Calculated properties

formula  space group  functional  result
Ti4PN2  Cmcm, #63  DFT-r2SCAN  mean Bader basin volume V_Bader of Ti 9.6 Å^3; mean Bader basin volume V_Bader of P 20.6 Å^3; mean Bader basin volume V_Bader of N 11.7 Å^3
Rb2KInF6  P21/c  DFT-r2SCAN  mean Bader basin volume V_Bader of Rb 26.9 Å^3; mean Bader basin volume V_Bader of K 18.6 Å^3; mean Bader basin volume V_Bader of In 11.1 Å^3; mean Bader basin volume V_Bader of F 17.4 Å^3
C6H11Cl3O2  P21, #4  r²SCAN+rVV10  mean Bader basin volume V_Bader of C 7.3 Å^3; mean Bader basin volume V_Bader of H 5.1 Å^3; mean Bader basin volume V_Bader of O 14.9 Å^3; mean Bader basin volume V_Bader of Cl 29.8 Å^3
K2NaIrF6  I4/m  DFT-r2SCAN  mean Bader basin volume V_Bader of K 19.0 Å^3; mean Bader basin volume V_Bader of Na 7.3 Å^3; mean Bader basin volume V_Bader of Ir 13.6 Å^3; mean Bader basin volume V_Bader of F 14.6 Å^3
Ru-Cr-Al compound Ru2CrAl  P4/mmm, #123  DFT-r2SCAN  mean Bader basin volume V_Bader of Ru 19.1 Å^3; mean Bader basin volume V_Bader of Cr 9.7 Å^3; mean Bader basin volume V_Bader of Al 5.0 Å^3
Ba3P2 (barium phosphide)  P-3m1, #164  r²SCAN+rVV10  mean Bader basin volume V_Bader of Ba 29.8 Å^3; mean Bader basin volume V_Bader of P 43.3 Å^3
Tl2AgSbCl6  P21/c  r²SCAN+rVV10  mean Bader basin volume V_Bader of Tl 31.0 Å^3; mean Bader basin volume V_Bader of Ag 18.5 Å^3; mean Bader basin volume V_Bader of Sb 18.3 Å^3; mean Bader basin volume V_Bader of Cl 29.6 Å^3
BaFeN3  Cmcm  DFT-r2SCAN  mean Bader basin volume V_Bader of Ba 24.4 Å^3; mean Bader basin volume V_Bader of Fe 10.0 Å^3; mean Bader basin volume V_Bader of N 13.8 Å^3
La-Cu-In compound LaCu2In2  I4/mmm, #139  DFT-r2SCAN  mean Bader basin volume V_Bader of La 23.5 Å^3; mean Bader basin volume V_Bader of Cu 18.7 Å^3; mean Bader basin volume V_Bader of In 22.9 Å^3
Dy3CoAlS7 (dysprosium cobalt aluminum sulfide)  P63, #173  DFT-r2SCAN  mean Bader basin volume V_Bader of Dy 15.6 Å^3; mean Bader basin volume V_Bader of Co 10.5 Å^3; mean Bader basin volume V_Bader of Al 4.9 Å^3; mean Bader basin volume V_Bader of S 25.9 Å^3
Y-Cu-Ga compound Y2Cu2Ga  C2/c, #15  DFT-r2SCAN  mean Bader basin volume V_Bader of Y 16.7 Å^3; mean Bader basin volume V_Bader of Cu 20.2 Å^3; mean Bader basin volume V_Bader of Ga 23.8 Å^3
Sr2Ni3IrGe4 (strontium nickel iridium germanide)  P-4m2, #115  DFT-r2SCAN  mean Bader basin volume V_Bader of Sr 16.9 Å^3; mean Bader basin volume V_Bader of Ni 15.2 Å^3; mean Bader basin volume V_Bader of Ir 22.7 Å^3; mean Bader basin volume V_Bader of Ge 18.2 Å^3
La10Sb3Se7  C2/m, #12  r²SCAN+rVV10  mean Bader basin volume V_Bader of La 23.9 Å^3; mean Bader basin volume V_Bader of Sb 41.8 Å^3; mean Bader basin volume V_Bader of Se 34.0 Å^3
NaBaNiH3 (sodium barium nickel hydride)  P63/mmc, #194  DFT-r2SCAN  mean Bader basin volume V_Bader of Na 9.3 Å^3; mean Bader basin volume V_Bader of Ba 27.3 Å^3; mean Bader basin volume V_Bader of Ni 17.8 Å^3; mean Bader basin volume V_Bader of H 10.7 Å^3
Rb2Ni3InF12 (rubidium nickel indium fluoride)  R-3m, #166  r²SCAN+U  mean Bader basin volume V_Bader of Rb 29.8 Å^3; mean Bader basin volume V_Bader of Ni 8.0 Å^3; mean Bader basin volume V_Bader of In 11.2 Å^3; mean Bader basin volume V_Bader of F 14.8 Å^3
Er2SiO4S  Cmce  DFT-r2SCAN  mean Bader basin volume V_Bader of Er 13.1 Å^3; mean Bader basin volume V_Bader of Si 2.7 Å^3; mean Bader basin volume V_Bader of O 13.7 Å^3; mean Bader basin volume V_Bader of S 27.1 Å^3
Rh-Pd-Cu-Sn compound RhPdCuSn  F-43m, #216  DFT-r2SCAN  mean Bader basin volume V_Bader of Rh 16.9 Å^3; mean Bader basin volume V_Bader of Pd 16.3 Å^3; mean Bader basin volume V_Bader of Cu 11.5 Å^3; mean Bader basin volume V_Bader of Sn 15.1 Å^3
ZrTiAs (zirconium titanium arsenide)  I4/mmm, #139  DFT-r2SCAN  mean Bader basin volume V_Bader of Zr 16.3 Å^3; mean Bader basin volume V_Bader of Ti 12.8 Å^3; mean Bader basin volume V_Bader of As 24.0 Å^3
Cd(HSO4)2  P21/c, #14  r²SCAN+rVV10  mean Bader basin volume V_Bader of Cd 14.2 Å^3; mean Bader basin volume V_Bader of H 1.4 Å^3; mean Bader basin volume V_Bader of S 3.5 Å^3; mean Bader basin volume V_Bader of O 15.2 Å^3
CuTi2Se4 (copper titanium selenide)  C2/m, #12  DFT-r2SCAN  mean Bader basin volume V_Bader of Cu 12.0 Å^3; mean Bader basin volume V_Bader of Ti 9.9 Å^3; mean Bader basin volume V_Bader of Se 26.3 Å^3
Y-Mg-Ru compound Y4MgRu3  P4/mmm, #123  DFT-r2SCAN  mean Bader basin volume V_Bader of Y 15.9 Å^3; mean Bader basin volume V_Bader of Mg 11.5 Å^3; mean Bader basin volume V_Bader of Ru 30.9 Å^3
LiThPdGe2 (lithium thorium palladium germanide)  I-4m2, #119  DFT-r2SCAN  mean Bader basin volume V_Bader of Li 3.2 Å^3; mean Bader basin volume V_Bader of Th 23.6 Å^3; mean Bader basin volume V_Bader of Pd 21.9 Å^3; mean Bader basin volume V_Bader of Ge 22.2 Å^3
LaPd2SbAs  P4/nmm, #129  DFT-r2SCAN  mean Bader basin volume V_Bader of La 22.6 Å^3; mean Bader basin volume V_Bader of Pd 20.0 Å^3; mean Bader basin volume V_Bader of Sb 24.6 Å^3; mean Bader basin volume V_Bader of As 19.7 Å^3
Sc-Ni-Zn compound Sc4NiZn3  P4/mmm, #123  DFT-r2SCAN  mean Bader basin volume V_Bader of Sc 11.9 Å^3; mean Bader basin volume V_Bader of Ni 22.4 Å^3; mean Bader basin volume V_Bader of Zn 23.9 Å^3
La2Ti2O5S2  I4/mmm  DFT-r2SCAN  mean Bader basin volume V_Bader of La 17.7 Å^3; mean Bader basin volume V_Bader of Ti 7.6 Å^3; mean Bader basin volume V_Bader of O 15.0 Å^3; mean Bader basin volume V_Bader of S 24.6 Å^3
B2 NiSi  Pm-3m  DFT-r2SCAN  mean Bader basin volume V_Bader of Ni 10.8 Å^3; mean Bader basin volume V_Bader of Si 11.2 Å^3
NaTlSiF6  P312  DFT-r2SCAN  mean Bader basin volume V_Bader of Na 8.4 Å^3; mean Bader basin volume V_Bader of Tl 32.5 Å^3; mean Bader basin volume V_Bader of Si 2.3 Å^3; mean Bader basin volume V_Bader of F 15.9 Å^3
Ca-La-In compound CaLa5In3  P-62m, #189  DFT-r2SCAN  mean Bader basin volume V_Bader of Ca 17.9 Å^3; mean Bader basin volume V_Bader of La 29.0 Å^3; mean Bader basin volume V_Bader of In 44.6 Å^3
Sr2N (strontium nitride)  P-3m1, #164  r²SCAN+rVV10  mean Bader basin volume V_Bader of Sr 32.9 Å^3; mean Bader basin volume V_Bader of N 22.3 Å^3
Ca-Ru-Zn compound Ca2RuZn3  R-3m, #166  DFT-r2SCAN  mean Bader basin volume V_Bader of Ca 13.8 Å^3; mean Bader basin volume V_Bader of Ru 25.5 Å^3; mean Bader basin volume V_Bader of Zn 19.4 Å^3
Cs3K3CaI8 (cesium potassium calcium iodide)  R-3m, #166  r²SCAN+rVV10  mean Bader basin volume V_Bader of Cs 40.9 Å^3; mean Bader basin volume V_Bader of K 23.3 Å^3; mean Bader basin volume V_Bader of Ca 15.0 Å^3; mean Bader basin volume V_Bader of I 59.5 Å^3
KZnScS3 (potassium zinc scandium sulfide)  Cmcm, #63  DFT-r2SCAN  mean Bader basin volume V_Bader of K 21.3 Å^3; mean Bader basin volume V_Bader of Zn 12.2 Å^3; mean Bader basin volume V_Bader of Sc 10.2 Å^3; mean Bader basin volume V_Bader of S 30.7 Å^3